Computed values

compound & symmetry & case & method & H displacement from the ideal lattice site [angstrom] \\
\hline
ZnTe & F-43m & H on Te's site, charge +1, H relaxed off the site, like an interstitial beside a vacancy & r²SCAN & 1.08 \\